First-principles data

Crystal  Space group  Theory  Elastic constant C44 [GPa]  Poisson's ratio (Hill average)  Longitudinal speed of sound in a polycrystal [km/s]  Transverse speed of sound in a polycrystal [km/s]  Elastic Debye temperature [K]
Sc4RhLi2Ga  R-3m  MACE-MPA-0 (machine-learned potential)  41.12  0.227  5.348  3.177  396.3